Within derived from HSE06, and from the study of self-trapping (r2SCAN+rVV10, with the carrier's self-interaction removed), with any spin-orbit correction, Sn(OH)F [P212121] is found to have a theoretical band gap, with any spin-orbit shift, less the depth of the self-trapped hole's level of 2.09 eV.
Within r2SCAN, the (110) surface of cubic perovskite BaMoO3 [Pm-3m] is found to have a work function of 3.72 eV.
Within r2SCAN, orthorhombic nickel manganese oxide Ni5Mn2O8 [Immm] is found to have a formation energy of -1.45 eV/atom.
A (01-12) slab of rhombohedral Th-Ni-Cu compound ThNiCu2 [R-3m] (ISPIN = 1) was studied in r2SCAN, where its work function equals 3.49 eV.
A (001) slab of monoclinic (H3O)Cd(HCl)BrClF [C2/m] was studied in r2SCAN+rVV10, where its semilocal ionisation energy equals 8.49 eV and its semilocal electron affinity equals 5.28 eV.
Within r2SCAN, orthorhombic Na3GaSiO5 [Pna21] is found to have a hole self-trapping energy of 1.03 eV and a depth of the self-trapped hole's level of 2.31 eV.
CsYTi2O6 [P4/mmm] was studied in r2SCAN+rVV10, where its mean surface energy of the equilibrium shape equals 0.70 J/m², its share of the equilibrium shape on its main form of face equals 51 %, its flatness of the equilibrium shape equals 2.08, its elongation of the equilibrium shape equals 1, its sphericity of the equilibrium shape equals 0.84 and its formation energy of a 5 nm particle equals -3.269 eV per atom.
Within PBEsol, trigonal MgAs2O6 [P-31m] is found to have a volume of 10.1 Å³/atom.